Calculated properties

formula; space group; case; functional; result
KSbSn; No. 156; temperature: 600, bands: hse06, carriers: electrons, doping: 19; strained cells' stresses (r2SCAN); longitudinal modulus used as AMSET input 42 GPa
O3PdZn2; No. 131; -; DFT-r2SCAN; E_f -1.24 eV/atom